Simulation summary

| formula | space group | system | functional | remark | result |
|---|---|---|---|---|---|
| Ti2IrSi2 | P4/mbm | - | SevenNet-0 (machine-learned potential) | - | volume 14.8 Å³ per atom |
| cubic vanadium germanide (VGe) | P213 | (001) surface, 9.6 Å film | WC | - | density of states within about 0.2 eV of the Fermi level 0.600 states/eV per atom |
| IrRhPd | P-3m1 | (0001) surface, 13.3 Å film | r²SCAN | - | surface energy 1.46 J/m² |
| rhombohedral lead ruthenium titanium oxide (PbRu2TiO6) | R3 | - | r2SCAN+rVV10 | - | density of states within about 0.4 eV of the Fermi level 0.405 states/eV per atom; spin polarisation near the Fermi level -78.78 %; largest spin moment on one atom 0.802 μB |
| hexagonal TiNi2 intermetallic | P63/mmc | - | r²SCAN | - | density of states within about 0.4 eV of the Fermi level 1.282 states/eV per atom |
| rhombohedral MoAl5 intermetallic | R-3c | substitutional bismuth on the molybdenum site, 1 in 8 | HSE | - | substitution energy 5.50 eV |
| tetragonal hafnium ruthenium nickel silicide (HfRuNiSi2) | I-4m2 | neutral ruthenium-on-hafnium antisite, 25-atom cell, from the pure elements | SevenNet-0 (machine-learned potential) | - | defect formation energy 2.53 eV |
| monoclinic barium aluminum telluride (Ba2AlTe4) | P21/m | neutral vacancy on the barium sublattice (8-fold site), 28-atom cell | r²SCAN | doubtful: the cells may differ in a second way, such as a distortion that only some of them made, so their differences needn't come from the stated change | density of states within about 0.4 eV of the Fermi level 0.527 states/eV per atom |
| Ge6Si5C | Pm | Al substituting for Si (site 2 of 5), 1 in 10 | r²SCAN | - | lattice constant a 6.614 Å; lattice constant b 3.822 Å; lattice constant c 9.436 Å; mean distance from the doped site to its 4 nearest neighbours 2.419 Å; change in volume per atom 1.145 % |
| tetragonal LaYAgZn intermetallic | P4mm | (110) surface, 10.2 Å film | HISS+SOC | - | density of states within about 0.2 eV of the Fermi level 0.706 states/eV per atom |
| orthorhombic strontium scandium oxide (SrSc2O4) | Cmcm | substitutional potassium on the strontium site, 1 in 6 | GGA-PBEsol | - | net spin moment of the cell 0.994 μB; largest spin moment on one atom 0.114 μB |
| monoclinic magnesium zinc oxide (MgZn5O6) | C2/m | (100) surface, 6.4 Å film | HISS | - | electron affinity 2.84 eV |